Calculated properties

Within HSE06 hybrid DFT, Cd2RaAs2 [P-3m1] is found to have an atomic volume of 28.8 A^3/atom.
Within SCAN+rVV10, Sn4N [Cmmm] is found to have an E_form of 0.41 eV atom⁻¹.
Within r2SCAN meta-GGA, In4P3Sb [P3m1] is found to have a crystal density of 5.002 g cm⁻³, an average nearest-neighbor distance ⟨dNN⟩ of 2.591 Å, an a of 4.277 Å, a length of lattice vector c of 14.12 Å and an average distance from the In site to its 4 nearest neighbors of 2.632 Å.
Pb2GeSi7 [R3m] was studied in r2SCAN meta-GGA, where its density of states within about 0.2 eV of the Fermi energy equals 0.088 states/eV per atom.
Within WC, Co5MnSb [P4/mmm] (remark: doubtful: the cells may be in different spin or electronic states, so their differences needn't come from the stated change) is found to have a density of states within about 0.2 eV of the Fermi energy of 1.294 states/eV per atom and a highest spin moment of any atom of 0.000 Bohr magnetons.
Within rVV10, AlIn5P4As2 [P3m1] is found to have a computed lowest direct band-gap energy E_dir of 0.326 eV.
Within DFT (PBEsol), PdNiSi2 [Pmn21] (on the lattice of CoNiSi2) is found to have a density of states within about 0.2 eV of the Fermi energy of 0.270 states/eV per atom.
Within EAM (force field), CoFe3Cu [P2/m] is found to have an atomic volume of 11.7 A^3/atom.
Within SG4, SnCd2SiAs4 [I-42m] is found to have a density of states within about 0.2 eV of the Fermi energy of 0.106 states/eV per atom.
Zn2Ge2P2SbAs [P1] (ε_biax = +2.4% in the (001) plane, all other strains zero) was studied in DFT (PBEsol), where its total energy per atom referenced to zero strain equals 11.89 meV per atom and its direction-averaged in-plane stress σip (positive for tension) equals 3.381 GPa.
AlB2As2Sb [Imm2] (constrained to the GaB2As2Sb lattice) was studied in r2SCAN meta-GGA, where its density of states within about 0.2 eV of the Fermi energy equals 0.069 states/eV per atom.
RuV5 [Cmmm] (biaxially strained by -1.5% in the (100) plane) was studied in r2SCAN meta-GGA, where its atomic volume equals 13.0 A^3/atom.
Within DFT (PBEsol), PbLiCsF6 [P312] (remark: doubtful: two programs disagree under PBEsol) is found to have a direction-averaged hole mass mh (harmonic mean) of 3.078 m₀.
Within r2SCAN meta-GGA, CdAg2SiS3Se [Cm] (remark: without LO-TO splitting) is found to have an ω_max(Γ) of 499 cm⁻¹.
Within HSE06 hybrid DFT, AlBN2 [P3m1] is found to have a computed bandgap energy of 5.59 eV.
Within DFT (PBEsol), A15 V3As is found to have an E_form of -0.52 eV atom⁻¹.
In4GaP3As2 [R3m] (+3% uniaxial strain along [11-20], other dimensions held) was studied in r2SCAN meta-GGA, where its computed bandgap energy equals 0.17 eV.
Within BLYP, molybdenum monophosphide (MoP) [P-6m2] (ε_biax = +2% in the (11-20) plane, all other strains zero) is found to have a density of states within about 0.2 eV of the Fermi energy of 0.484 states/eV per atom, an average band velocity magnitude at EF of 5.163 10⁵ m/s, a direction-averaged ωp of 4.874 eV, a direction-averaged ρλ of 12.02 10⁻¹⁶ Ω m², a total energy per atom referenced to zero strain of 17.43 meV per atom and a direction-averaged in-plane stress σip (positive for tension) of 8.765 GPa.
Within r2SCAN meta-GGA, Zn3CdS2Te2 [R3m] (remark: doubtful: the gap is so narrow that the bands may be inverted) is found to have a direction-averaged hole mass mh (harmonic mean) of 0.260 m₀.
IrNbTaTi [F-43m] (biaxially strained by -1.5% in the (001) plane) was studied in WC, where its atomic volume equals 15.7 A^3/atom.
B3As2Sb [Imm2] was studied in DFT (PBEsol) (remark: doubtful), where its ⟨ε∞⟩ equals 10.57, its average lattice thermal conductivity at 300 K equals 264.7 W/mK, its Tr(κL)/3 at 300 K with zero isotopic mass variance equals 318.2 W/mK and its directionally averaged long-wavelength refractive index equals 3.251.
ZnCdHg2Te4 [P-42m] was studied in PET-OMAD-S+D3(BJ) (machine-learned potential), where its elastic modulus C44 equals 19.82 GPa, its ν_VRH equals 0.368, its polycrystalline longitudinal sound velocity equals 3.018 km s⁻¹, its transverse elastic wave velocity in the polycrystal equals 1.379 km s⁻¹ and its θD from elastic constants equals 146.5 K.
TiNbCN [R3m] was studied in r2SCAN+rVV10, where its density of states within about 0.2 eV of the Fermi energy equals 0.337 states/eV per atom and its average band velocity magnitude at EF equals 6.464 10⁵ m/s.
Within DFT (PBEsol), ZnTiSb [P4/nmm] is found to have a K0 of 89 GPa.